DFT results

DFT (r2SCAN) predicts that ordered K₀.₅Na₀.₅Bi₄O₆I [Immm] (remark: doubtful) has a hole conductivity effective mass (directional harmonic mean) of 1.343 m0.

DFT (PBE) predicts that InLa₆Mg (010) [Cm] (slab thickness = 3.8 Å) has a density of states within about 0.2 eV of the Fermi energy of 1.728 states/eV per atom.

DFT (PBE) gives S substituting for N (site 5 of 5) in YSc3InN5 [R3m] (1 in 20) (remark: doubtful) an energy of substitution of 0.48 eV.

PW91 predicts that a neutral interstitial H atom (Hᵢ) in rock salt BiY (Y-rich case, periodic cell with 32 atoms) (remark: doubtful: it includes the strain energy of another functional's geometry) has a defect formation energy of 0.66 eV.

DFT (PBEsol) gives Zr substituting for Hf in hcp Hf [P63/mmc] (1 in 36) a density of states within about 0.4 eV of the Fermi energy of 0.894 states/eV per atom.

DFT (PBEsol) predicts that a neutral N vacancy in Li3N [P6/mmm] (32-atom cell) has an average displacement of first-nearest-neighbor atoms away from the defect site of 0.170 Å and a maximum host-atom displacement Δr_max of 1.023 Å.

DFT (r2SCAN) gives a neutral vacancy on the Al sublattice (VAl) (5-fold site) in Al₄Ba [I4/mmm] (calculated in a cell of 45 atoms) an average displacement of first-nearest-neighbor atoms away from the defect site of -0.027 Å and a maximum host-atom displacement Δr_max of 0.113 Å.

PET-OMAD-S (machine-learned potential) predicts that ordered PbTe₀.₂₅S₀.₇₅ [Pm-3m] (remark: doubtful: the cell and its end members may not have kept one structure) has a ΔE_mix vs. Fm-3m PbS and Fm-3m PbTe of 67.11 meV atom⁻¹.